MoCl5 on Zn-precovered Mo(110) (14.3 Zn/nm²), A = 1.12 nm²
functional: rev-vdW-DF2
net Bader charge on the adsorbate: -1.30 e
work function change on adsorption: 1.07 eV
highest harmonic wavenumber of the adsorbate: 360 cm-1